When the (113) face of Pd$_{5}$AlP (P4/mmm, tetragonal) is calculated with r²SCAN, the workfunction is 4.88 eV. We ran r2SCAN+rVV10 on the (211) face of fluorite-type PtIn$_{2}$ and found that its workfunction is 4.31 eV. When the (01$\bar{1}$8) face of Hf$_{4}$CN$_{3}$ (R$\bar{3}$m, rhombohedral) is calculated with r2SCAN+rVV10, the workfunction is 2.42 eV. We ran r²SCAN on the (411) surface of Pt8Al (I4/mmm) and found that its workfunction is 5.38 eV. When the (20$\bar{2}$1) face of YCo$_{3}$B$_{2}$ (P6/mmm, hexagonal) (spin polarisation off) is calculated with RPBE, the workfunction is 3.60 eV. When the (112) surface of MnCoAl5 (P4/mmm) is calculated with r²SCAN, the workfunction is 4.50 eV. When the (116) face of TiCo$_{2}$Al$_{5}$ (I4/mmm, tetragonal) is calculated with r²SCAN, the workfunction is 4.33 eV. When the (101) face of ScSnO (P4/nmm, tetragonal) is calculated with GGA-PBEsol, the workfunction is 4.03 eV. When the (150) face of Hf$_{2}$CuN (Cmcm, orthorhombic) is calculated with r²SCAN, the workfunction is 3.45 eV. We ran r²SCAN on the (001) face of LiHf$_{4}$N$_{5}$ (I4/m, tetragonal) and found that its workfunction is 2.22 eV. When the (110) face of CsCl-type TmCd is calculated with r²SCAN, the workfunction is 3.81 eV. We ran r²SCAN on the (100) face of Cu$_{5}$Al$_{6}$ (Immm, orthorhombic) and found that its workfunction is 4.55 eV. When the (023) face of Sc$_{4}$AsS$_{2}$ (Cmcm, orthorhombic) is calculated with r²SCAN, the workfunction is 3.29 eV. We ran r²SCAN on the (610) face of Pt$_{2}$Ga (Pmma, orthorhombic) and found that its workfunction is 5.19 eV. When the (10$\bar{1}$) face of Nd$_{2}$CoGe$_{2}$ (C2/m, monoclinic) (spin polarisation off) is calculated with GGA-PBEsol, the workfunction is 2.16 eV. When the (31$\bar{2}$) face of ordered Zr$_{0.8}$Ti$_{0.2}$N (C2/m, monoclinic) is calculated with r²SCAN, the workfunction is 2.20 eV. We ran r²SCAN on the (112) surface of ZrTiAs (I4/mmm) and found that its workfunction is 3.79 eV. We ran r2SCAN+rVV10 on the (001) face of Ni$_{5}$Sb (I4/mmm, tetragonal) (spin polarisation off) and found that its workfunction is 4.97 eV. When the (01$\bar{1}$8) face of Pt$_{4}$Ag (R$\bar{3}$m, rhombohedral) is calculated with r²SCAN, the workfunction is 5.23 eV. We ran r2SCAN+rVV10 on the (100) surface of La3Pt8Ga3 (C2/m) and found that its workfunction is 3.20 eV. We ran r2SCAN+rVV10 on the (110) face of fcc Pb and found that its workfunction is 3.82 eV. In the lab, Pb (A1 (fcc), Fm-3m) shows a work function of 4.02 eV (thermionic emission). We ran r²SCAN on the (041) face of BaIrIn$_{2}$ (Cmcm, orthorhombic) and found that its workfunction is 3.12 eV. We ran r²SCAN on the (10$\bar{1}$2) face of W$_{9}$C$_{4}$ (R32, rhombohedral) and found that its workfunction is 4.28 eV. When the (100) surface of Cr3Ir (Pm-3n) is calculated with r²SCAN, the workfunction is 4.31 eV.